We ran DFT (r2SCAN) on SrHfZrIr2 (space group I-4m2) and found that its iridium electric field gradient (Vzz) is -29.1 ×10²¹ V/m², its Ir-site field-gradient asymmetry parameter is 0.09, its Ir quadrupolar coupling constant CQ (absolute value) is 574 MHz and its highest NQR transition frequency for Ir is 287 MHz.
We ran DFT (r2SCAN) on Ra₂HgF₈ (space group Immm, #71) and found that its mercury electric field gradient (Vzz) is 8.09 ×10²¹ V/m², its Hg-site field-gradient asymmetry parameter is 0.48, its Hg quadrupolar coupling constant CQ (absolute value) is 75.7 MHz and its highest NQR transition frequency for Hg is 39.3 MHz.